* I41/amd HfSiO4(110) on P63/mmc BaAgSb(10-10): r2SCAN+rVV10 with HSE06 band edges valence offset (film less substrate) -5.56 eV, conduction offset (film less substrate) 1.38 eV
* aluminum(100) [Fm-3m] on a germanium monosulfide (100) [Pnma] substrate: r2SCAN+rVV10 with HSE06 band edges (remark: this method failed a lab check: a barrier's change between two metals on one substrate) electron barrier 0.726 eV, hole barrier 0.962 eV